DFT results

[dielectric-dependent r2SCAN hybrid on r2SCAN geometries] gallium monoarsenide [F-43m], P_As substitutional defect at a 30° Shockley partial with Ga core, Burgers vector 1/6⟨112⟩, line along ⟨110⟩, glide plane (111), core structure: glide set, with its core atoms paired along the line, one defect per 16.0 Å of line (remark: the same calculation in r2SCAN missed its lab check in Si): binding energy to the dislocation (positive if they attract, charge 0) = 0.08 eV
[dielectric-dependent r2SCAN hybrid on r2SCAN geometries] Si [Fd-3m], Bi on Si's site at the perfect 60° dislocation, Burgers vector 1/2⟨110⟩, line along ⟨110⟩, glide plane (111), core structure: glide set, with a 5/7 ring and its core atoms paired along the line, one defect per 15.4 Å of line (remark: the same calculation in r2SCAN missed its lab check): binding energy to the dislocation (positive if they attract, charge +1) = 0.80 eV
[DFT (r2SCAN)] carborundum [P6_3mc], Cl substituting for C at the Si-core basal-plane 90° Shockley partial, 4H polytype, Burgers vector 1/3⟨1-100⟩, line along ⟨11-20⟩, glide plane (0001), core structure: glide set, with the double-period reconstruction, one defect per 12.3 Å of line (remark: this method missed its lab check in Si): binding energy to the dislocation (positive if they attract, Fermi level 0.48 eV above the valence band) = 1.51 eV, binding energy to the dislocation (positive if they attract, Fermi level 2.4 eV above the valence band) = 1.80 eV
[DFT (r2SCAN)] indium monophosphide [F-43m], Ge_P substitutional defect at a 30° Shockley partial with In core, Burgers vector 1/6⟨112⟩, line along ⟨110⟩, glide plane (111), core structure: glide set, with its core atoms paired along the line, one defect per 16.7 Å of line (remark: this method missed its lab check in Si): binding energy to the dislocation (positive if they attract, charge 0) = 0.75 eV